DFT results

Task: estimate the PBEsol result for CuAgIn₅Sn in P4mm, tetragonal (at 1.5 GPa) (remark: doubtful).
Answer: density of states within about 0.2 eV of the Fermi energy 0.340 states/eV per atom

Task: estimate the optB88-vdW result for In in I4̄3d, cubic.
Answer: density of states within about 0.2 eV of the Fermi energy 0.589 states/eV per atom

Q: What does PBEsol give for WMoGeSi3 in Amm2 (+1% biaxial strain in the (100) plane, other dimensions held) (remark: doubtful)?
A: The density of states within about 0.2 eV of the Fermi energy is 0.117 states/eV per atom.

Q: What does LDA+SOC give for SrAl₂TaO₆ in P4/mmm, tetragonal (at 2 GPa)?
A: The density of states within about 0.2 eV of the Fermi energy is 0.189 states/eV per atom.